DFT results

When the band of the symmetric Sn-H stretch of SnH3 bonded to Ge (one mode per cell) at the reacting site after the step SnH4(g) → SnH3* + H* (at the two atoms of one dimer (bare Ge and bare Ge)) on otherwise H-covered Si(001)-2×1 (2.4 nm² cell) is calculated with PBEsol (remark: not checked against measurements; the product may have lower forms; rough, from few k-points), the sum of the two in-plane components of the infrared intensity per cell is 95 km/mol.
We ran rev-vdW-DF2 on the band of the symmetric Mo-Cl stretch of Cl bonded to Mo (one mode per cell) at the reacting site before the step O-MoCl4* + H2O → O-MoCl3(OH)* + HCl (earlier: MoCl5 binds at O-H and loses Cl as HCl) on α-cristobalite SiO2(101) with 4.9 single silanols per nm² (1.6 nm² cell) (remark: not checked against measurements; less sure, as it couples to atoms that were held) and found that its integrated IR absorption intensity per cell, polarised along the surface normal is 16 km/mol.
We ran HSE06-D3(BJ) on the band of the antisymmetric Si-C stretch of CH3 bonded to Si (mixed with the rock of CH3 bonded to Si; 2 modes per cell) at the reacting site after the step O-H* + SiMe3Cl → O-SiMe3* + HCl on hydroxylated alpha-Al2O3 (0001) carrying 15.3 × 10¹⁴ bridging OH/cm² (simulation cell of 1.4 nm²) (remark: not checked against measurements; the product may have lower forms) and found that its integrated IR absorption intensity per cell, polarised along the surface normal is 0.5 km/mol.
We ran r2SCAN+rVV10 on the band of the bend of OH bonded to Ga and In (the 3rd highest in wavenumber of 3 such; 2 modes per cell) on amorphous InGaZnO4 with 6.9 OH/nm² (simulation cell of 1.2 nm²) (remark: not checked against measurements; one small patch, and a learned potential made the glass) and found that its integrated IR absorption intensity per cell, polarised along the surface normal is 8.4 km/mol.
When the band of the skeletal bend at N bonded to two C and Hf (mixed with the skeletal bend at Hf bonded to four N and Si; one mode per cell) at the reacting site after the step Hf(NEtMe)4 → Hf(NEtMe)3* + NEtMe* on bare β-Si3N4(0001) (1.5 nm² cell) is calculated with PBEsol (remark: not checked against measurements; the product may have lower forms; rough, from few k-points), the sum of the two in-plane components of the infrared intensity per cell is 15 km/mol.
We ran PBEsol on the band of the O-H stretch of OH bonded to Hf (one mode per cell) at the reacting site before the step O-H* + SiMe3Cl → O-SiMe3* + HCl on hydroxylated monoclinic HfO2(-111), with 2.3 terminal OH and 2.3 bridging OH per nm² (1.3 nm² cell) (remark: not checked against measurements) and found that its integrated IR absorption intensity per cell, polarised along the surface normal is 10 km/mol.
We ran PBEsol on the band of the Si-H stretch of SiH2 bonded to two Ge (4 modes per cell) at the reacting site before the step H* + H* → H2(g) (with both atoms from the first of two neighbouring top atoms that aren't dimerised (SiH-H and SiH-H); each site atom also has an outer H) on H-covered Ge(001)-2×1, with its top layer of Si (simulation cell of 2.6 nm²) (remark: not checked against measurements) and found that its integrated IR absorption intensity per cell, polarised along the surface normal is 25 km/mol.